Si_Hf defect near the interface between amorphous HfO2 and the amorphous In3GaZn2O8 beneath it, 0.2 Å into the amorphous In3GaZn2O8 from interface 1, at a site bonded to 6 O, Fermi level at the VBM of amorphous In3GaZn2O8, against Si and hcp Hf; DFT-r2SCAN (remark: one site in one model; not converged with the cell's size; not checked against measurements); formation energy (charge +2): 2.81 eV
CHOH on Al/Cu-terminated η2-CuAl(001) (axis setting b < c < a); rev-vdW-DF2 (remark: this method missed its lab check); formation energy (against CH4(g), H2O(g) and H2(g)): 1.39 eV
N* on Mo(110) with 1.8 pre-adsorbed CH2CHCHCH2* per nm², supercell area of 1.12 nm²; r2SCAN+rVV10//rev-vdW-DF2 (remark: the same calculation in rev-vdW-DF2 missed its lab check on clean surfaces; the layer has a lower arrangement that the search missed); formation energy (against NH3(g) and H2(g)): -1.11 eV; change in adsorption energy from the clean surface (positive if weaker): -0.16 eV
Ir(CH2CHCH2)(CO) adsorbed on Ir(100); RPBE//rev-vdW-DF2 (remark: the same calculation in rev-vdW-DF2 missed its lab check); formation energy (against Ir(s), CH4(g), H2O(g) and H2(g)): 4.15 eV